First-principles data

BaCoRhGe2 (100) surface (space group I-4m2, No. 119), film thickness 4.1 Å; r²SCAN; average DOS within approximately ±0.2 eV of the Fermi level: 0.673 states/eV per atom
In5Sn6 (110) surface (space group C2/m, No. 12), film thickness 10.8 Å; HISS (remark: doubtful: it includes the strain energy of another functional's geometry); γ_surf: 0.37 J m-2
Sc4GeO8 (space group C2/m), (100) surface, 15.1 Å film; vdW-DF3-opt2 (remark: doubtful: it includes the strain energy of another functional's geometry); γ_surf: 1.39 J m-2
NaSrLaBr6 (space group P3), neutral Na interstitial, 27-atom cell; DD-RSH-CAM; calculated largest energy gap near the Fermi level: 5.161 eV; total magnetic moment per cell: 1 μB; largest local spin magnetic moment μ_spin: 0.204 μB
LaH2Cl (space group R-3m, No. 166), atomically thin sheet, 1 layer thick; HSE06+D3; valence band maximum below the vacuum level: 6.61 eV
Fe2Co3 (0001) surface (space group R-3m, No. 166), film thickness 4.0 Å; r²SCAN; magnetic moment per atom: 2.36 μ_B/atom
FrY2F7 (space group Cmmm); HSE06; calculated largest energy gap near the Fermi level: 8.474 eV; calculated ε(lowest unoccupied) − ε(highest occupied): 8.474 eV
InSbTe2 (10-10) surface (space group R-3m, No. 166), film thickness 7.7 Å; optB86b-vdW; calculated min. direct gap: 0.411 eV